Computed values

Calculations on hexagonal Sc6RuGa2 in P-62m, no. 189 with r2SCAN meta-GGA yield a reflectance dip wavelength of 530 nm and a dip reflectance of 40 %.

Calculations on cubic ZrCoNi4 in F-43m, no. 216 with r2SCAN meta-GGA yield a reflectance dip wavelength of 410 nm and a dip reflectance of 46 %.

With r2SCAN meta-GGA, we obtain for monoclinic Sc2Mo2Ge2C in C2/m, no. 12 a reflectance dip wavelength of 610 nm and a dip reflectance of 48 %.

Calculations on trigonal K2Hg7 in P-3m1, no. 164 with r2SCAN meta-GGA yield a reflectance dip wavelength of 670 nm and a dip reflectance of 38 %.

Calculations on hexagonal BaZnSn in P6_3/mmc, no. 194 with r2SCAN meta-GGA yield a reflectance dip wavelength of 520 nm and a dip reflectance of 33 %.

Calculations on rhombohedral V2IrN in R-3m, no. 166 with r2SCAN meta-GGA yield a reflectance dip wavelength of 530 nm and a dip reflectance of 59 %.

Calculations on Ti5MoRh4 in P4/mmm with r2SCAN meta-GGA yield a reflectance dip wavelength of 450 nm and a dip reflectance of 47 %.

With r2SCAN meta-GGA, we obtain for orthorhombic ScPt2 in Pnma, no. 62 a reflectance dip wavelength of 420 nm and a dip reflectance of 46 %.

With r2SCAN meta-GGA, we obtain for cubic Pt6Ga2B in Fm-3m, no. 225 a reflectance dip wavelength of 460 nm and a dip reflectance of 51 %.

With r2SCAN meta-GGA, we obtain for Nb3In in P4/mmm a reflectance dip wavelength of 420 nm and a dip reflectance of 52 %.

With r2SCAN meta-GGA, we obtain for trigonal Ni2In3 in P-3m1, no. 164 a reflectance dip wavelength of 400 nm and a dip reflectance of 42 %.

Calculations on RuRh4Pd in P4/mmm with r2SCAN meta-GGA yield a reflectance dip wavelength of 390 nm and a dip reflectance of 75 %.

With r2SCAN meta-GGA, we obtain for orthorhombic Ba3In3Ga8 in Immm, no. 71 a reflectance dip wavelength of 520 nm and a dip reflectance of 60 %.

Calculations on orthorhombic Ca5Au6 in Immm, no. 71 with r2SCAN meta-GGA yield a reflectance dip wavelength of 510 nm and a dip reflectance of 35 %.

With r2SCAN meta-GGA, we obtain for hexagonal HfZr in P-6m2, no. 187 a reflectance dip wavelength of 700 nm and a dip reflectance of 56 %.

Calculations on Sr2Ag in I4/mcm with r2SCAN meta-GGA yield a reflectance dip wavelength of 510 nm and a dip reflectance of 55 %.

With r2SCAN meta-GGA, we obtain for Ni4Ga3Al in R3 a reflectance dip wavelength of 670 nm and a dip reflectance of 49 %.

With r2SCAN meta-GGA, we obtain for tetragonal YNi2Al5 in I4/mmm, no. 139 a reflectance dip wavelength of 520 nm and a dip reflectance of 44 %.

Calculations on tetragonal Ti5NbZn2 in I4/mmm, no. 139 with r2SCAN meta-GGA yield a reflectance dip wavelength of 390 nm and a dip reflectance of 48 %.

Calculations on tetragonal Ru2Zn2P in P4/mbm, no. 127 with r2SCAN meta-GGA yield a reflectance dip wavelength of 520 nm and a dip reflectance of 44 %.

Calculations on orthorhombic Ca3IrN3 in Cmcm, no. 63 with r2SCAN meta-GGA yield a reflectance dip wavelength of 550 nm and a dip reflectance of 16 %.

With r2SCAN meta-GGA, we obtain for tetragonal CaIr4Zn8 in I4/mmm, no. 139 a reflectance dip wavelength of 400 nm and a dip reflectance of 34 %.

Calculations on Sc2AgGe2 in P4/mbm with r2SCAN meta-GGA yield a reflectance dip wavelength of 400 nm and a dip reflectance of 39 %.

Calculations on tetragonal SrAgSi in I-4m2, no. 119 with r2SCAN meta-GGA yield a reflectance dip wavelength of 420 nm and a dip reflectance of 33 %.

Calculations on ScPd6Ag in P4/mmm with r2SCAN meta-GGA yield a reflectance dip wavelength of 620 nm and a dip reflectance of 49 %.

Calculations on trigonal CoGa2Se4 in P-3m1, no. 164 with r²SCAN+rVV10 yield a reflectance dip wavelength of 660 nm and a dip reflectance of 25 %.

Calculations on orthorhombic ScTi4N5 in Immm, no. 71 with r2SCAN meta-GGA yield a reflectance dip wavelength of 460 nm and a dip reflectance of 12 %.

Calculations on orthorhombic CaRhBi in Pnma, no. 62 with r2SCAN meta-GGA yield a reflectance dip wavelength of 590 nm and a dip reflectance of 34 %.

Calculations on Ca2LaYS4 in P2/m with r2SCAN meta-GGA yield a reflectance dip wavelength of 460 nm and a dip reflectance of 7 %.

With r2SCAN meta-GGA, we obtain for trigonal YPdPt2Ge2 in P-3m1, no. 164 a reflectance dip wavelength of 400 nm and a dip reflectance of 35 %.

With r2SCAN meta-GGA, we obtain for Ca2NiIrZn in Imm2 a reflectance dip wavelength of 430 nm and a dip reflectance of 45 %.

With r²SCAN+rVV10, we obtain for trigonal Y2MnFeCl2 in P3m1, no. 156 a reflectance dip wavelength of 410 nm and a dip reflectance of 29 %.